Calculated properties

TASK gives O-deficient site (V_O) with added H close to the a-SiO2/a-InGaZnO4 interface (at a depth of 1.3 Å in amorphous InGaZnO4 from interface 1) (remark: one site in one model; the glass itself may hold the carrier; the passivant doesn't stay bonded at the defect; includes a wider rearrangement of the stack; the same calculation in HSE06 missed its lab check) an Et − Ev (+3/+1), a-InGaZnO4 of 2.00 eV.
HISS predicts that oxygen vacancy near the a-Al2O3/a-InGaZnO4 interface (3-coordinated site (all Al) in amorphous Al2O3, 4.2 Å away from interface 2) (remark: one site in one model; one charge is only metastable; not converged with the cell's size; the same calculation in HSE06 missed its lab check) has an Et − Ev (+1/0), a-InGaZnO4 of 4.66 eV.